r2SCAN+rVV10 run on Cu4Sn3Sb (P3m1), element: Sn finished: range of the isomer shifts of ¹¹⁹Sn's sites = 0.13 mm/s, quadrupole splitting of ¹¹⁹Sn = 0.82 mm/s